Computed values

When CaNiSi4O10 (P2, no. 3) is calculated with r2SCAN+U, the volume per atom is 12.8 Å3/atom.